First-principles data

LaSc$_{2}$LuO$_{6}$ in P3m1, No. 156 (with the lattice vectors of LaY$_{2}$LuO$_{6}$) was studied in r²SCAN+D3(BJ), where its calculated smallest direct gap equals 3.727 eV. Within DFT (PBEsol), NaAlSe$_{2}$ in R3m, No. 160 is found to have a calculated smallest direct gap of 2.116 eV. Within hybrid DFT (HSE06), La2B2O4SeS in Cm is found to have a calculated smallest direct gap of 4.011 eV. Within hybrid DFT (HSE06), CsBrF6 in R-3m is found to have a calculated smallest direct gap of 5.352 eV.